Calculated properties

Formula	Method	Remark	Activation energy for migration of the Cl–vacancy pair on Cu sites along [1$\bar{1}$0] [eV]	Activation energy for migration of the Cl–vacancy pair on Cu sites along [11$\bar{6}$] [eV]	Chlorine interstitial or interstitialcy migration barrier in the [1$\bar{1}$0] direction [eV]	Chlorine interstitial or interstitialcy migration barrier in the [11$\bar{6}$] direction [eV]
Cl diffusion along the Σ19 (331)[1-10] symmetric tilt grain boundary in fcc Cu	r2SCAN	this method missed its lab check	0.81	0.94	0.24	0.94